| formula | symmetry | system | theory | remark | phonon-limited resistivity at 300 K [μΩ cm] |
|---|---|---|---|---|---|
| W2IrPt | P4/mmm | - | DFT-PBEsol | - | 11.5 |
| trigonal Al2CaMgPd2 | P-3m1, no. 164 | - | DFT-PBEsol | - | 14.3 |
| tetragonal Mg3Zr | P4/mmm, no. 123 | - | DFT-r2SCAN | - | 14.8 |
| tetragonal Au6Cu | P4/mmm, no. 123 | - | DFT-r2SCAN | - | 6.3 |
| tetragonal AgPd3 | I4/mmm, no. 139 | - | DFT-r2SCAN | - | 14.6 |
| Ag3Te | Pm-3m | - | DFT-PBEsol | - | 14.8 |
| tetragonal AuPdSc2 | P4/mmm, no. 123 | - | DFT-r2SCAN | - | 23.6 |
| hexagonal InN2ZnZr4 | P-6m2, no. 187 | - | DFT-r2SCAN | - | 74.3 |
| tetragonal AuCaGeZn2 | I4mm, no. 107 | - | DFT-PBEsol | - | 13.3 |
| orthorhombic MgNiZn | Imma, no. 74 | in the MgIrZn lattice | DFT-r2SCAN | - | 11.5 |
| Mg2LaAs2 | P-3m1 | - | DFT-PBEsol | - | 41.6 |
| Zr2MoSi6 | C222 | - | DFT-PBEsol | - | 20.5 |
| tetragonal Al3Mo4 | I4/mmm, no. 139 | - | DFT-PBEsol | - | 57.9 |
| trigonal CN2Zr3 | P-3m1, no. 164 | in the Ti3CN2 lattice | DFT-r2SCAN | - | 6.7 |
| tetragonal NbPt6Ti | P4/mmm, no. 123 | - | DFT-r2SCAN | - | 50.1 |
| hexagonal C2PV4Zn | P-6m2, no. 187 | - | DFT-PBEsol | - | 32.1 |
| tetragonal LuRu2Si2Y | P4mm, no. 99 | - | DFT-PBEsol | - | 39.8 |
| cubic AlLi2Pt | F-43m, no. 216 | - | DFT-PBEsol | doubtful: two programs disagree under PBEsol | 7.1 |
| Sr2Ag3In | Cm | on the lattice of Ba2Ag3In | DFT-PBEsol | - | 41.2 |
| cubic AuHfZn2 | Fm-3m, no. 225 | - | DFT-PBEsol | - | 95.0 |
| hexagonal NiP2V | P63/mmc, no. 194 | - | DFT-r2SCAN | - | 25.4 |
| monoclinic MoZn | P21/m, no. 11 | - | DFT-r2SCAN | - | 19.5 |
| tetragonal AlSi3W2 | P4mm, no. 99 | - | DFT-r2SCAN | - | 24.1 |
| cubic AlGaZn | F-43m, no. 216 | - | DFT-r2SCAN | - | 10.1 |